{"compound": "ReF4", "space_group": "I4/mmm", "method": "optB86b-vdW", "net magnetization [μB/atom]": 0.00}
{"compound": "zinc-blende GaN", "space_group": "#216", "method": "HSE", "net magnetization [μB/atom]": 0.00}
{"compound": "Ti₂CuB₃", "space_group": "#63", "method": "r²SCAN", "net magnetization [μB/atom]": 0.00}
{"compound": "BeCdSn₂P₄", "space_group": "#82", "method": "HSE", "net magnetization [μB/atom]": 0.00}